Calculated properties

triclinic SnSi<sub>5</sub> [P1] by r2SCAN => lattice constant a 3.973 Å, unit-cell parameter b 7.967 Å, cell parameter along the c axis 8.918 Å
tetragonal Sc<sub>4</sub>Co<sub>3</sub>Zn [P4/mmm], Cu on the Zn site, 1 in every 4 substituted by r2SCAN => lattice constant a 3.172 Å, cell parameter along the c axis 12.89 Å, average distance from the dopant site to its 14 nearest neighbors 3.016 Å, lattice volume change on a per-atom basis -0.579 %
Ag2Cr2O7 [C2/m], Pb substituting for Ag, 1 in 6 by r2SCAN => lattice constant a 7.336 Å, unit-cell parameter b 9.113 Å, cell parameter along the c axis 4.885 Å, average distance from the dopant site to its 6 nearest neighbors 2.512 Å, lattice volume change on a per-atom basis 1.144 %
TiTaRu2 [Cmmm], V substituting for Ti (site 2 of 2), 1 in 6 by r2SCAN => lattice constant a 6.401 Å, unit-cell parameter b 18.32 Å, cell parameter along the c axis 3.059 Å, average distance from the dopant site to its 8 nearest neighbors 2.612 Å, lattice volume change on a per-atom basis -0.653 %